Simulation summary

[DFT-r2SCAN] NaAg2Cd4 (I4/mmm): field gradient Vzz (Na) = -0.05 ×10²¹ V/m², field gradient's asymmetry (Na) = 0.00, quadrupole coupling size (Na) = 0.127 MHz, highest NQR line (Na) = 0.064 MHz, field gradient Vzz (Ag) = -4.10 ×10²¹ V/m², field gradient's asymmetry (Ag) = 0.00